Computed values

compound; space group; system; method; remark; one-third of the trace of the high-frequency dielectric tensor; n∞ (orientational average); measured
trigonal Zn5CdS4Se2; P3m1; using the MgZn5S4Se2 cell parameters; PBEsol; doubtful; 6.668; 2.582; -
orthorhombic MgCaSrPSb; Cmc21; -; PBEsol; doubtful; 9.475; 3.078; -
Sr2AlNbO6; Fm-3m; +1% biaxial strain in the (110) plane; PBEsol; -; 4.640; 2.154; -
hexagonal PdSrO3; P63mc; -; r2SCAN; -; 5.268; 2.295; -
monoclinic Zn4Be2Se2Te3S; Cm; -; PBEsol; doubtful; 7.596; 2.756; -
orthorhombic distrontium silicate (Sr2SiO4); Fddd; -; AK13; -; 2.719; 1.649; Sr2SiO4 (phase not stated): refractive index 1.752 (at 656.3 nm, greatest principal value)
cubic NaCs3Se; Pm-3m; -; PBEsol; doubtful; 8.157; 2.856; -
Ba4Ge2SeS7; P1; -; r2SCAN; -; 4.686; 2.165; -